DFT results

With r2SCAN meta-GGA, we obtain for zirconium diphosphide in C2/m a shear elastic modulus of 65 GPa and a modulus of elasticity of 161 GPa.
Calculations on Ga3RbTe4 in P2/m with r2SCAN+rVV10 yield a shear elastic modulus of 9 GPa and a modulus of elasticity of 23 GPa.
With DFT (PBEsol), we obtain for TiTh2La2N5 in Immm a shear elastic modulus of 86 GPa and a modulus of elasticity of 219 GPa.
Calculations on LuZnBePO4F4 in I-4m2 with r2SCAN meta-GGA yield a shear elastic modulus of 51 GPa and a modulus of elasticity of 136 GPa.
Calculations on thallium molybdate in C2 with r2SCAN meta-GGA yield a shear elastic modulus of 10 GPa and a modulus of elasticity of 27 GPa.
Calculations on ottemannite tin sesquisulfide with r2SCAN+rVV10 yield a shear elastic modulus of 19 GPa and a modulus of elasticity of 48 GPa.
Calculations on K2PbHgS4 in I-42m with r2SCAN+rVV10 yield a shear elastic modulus of 16 GPa and a modulus of elasticity of 40 GPa.
Calculations on CsRbSH2Se in P4 with r2SCAN+rVV10 yield a shear elastic modulus of 11 GPa and a modulus of elasticity of 27 GPa.
Calculations on ordered Ta0.8Nb0.2Re in Pm with r2SCAN meta-GGA yield a shear elastic modulus of 113 GPa and a modulus of elasticity of 300 GPa.
Calculations on YSi3 in P-6m2 with r2SCAN meta-GGA yield a shear elastic modulus of 44 GPa and a modulus of elasticity of 113 GPa.
Calculations on ordered Sn0.875Ge1.125O3 in R3 with r2SCAN meta-GGA yield a shear elastic modulus of 26 GPa and a modulus of elasticity of 62 GPa.
Calculations on AlWFe2 in Fm-3m with r2SCAN meta-GGA yield a shear elastic modulus of 122 GPa and a modulus of elasticity of 300 GPa.